Calculated properties

Crystal, Symmetry, Theory, Net magnetic moment [μB/atom]
triclinic H4POBr, P1, HSE06+D3, 0.00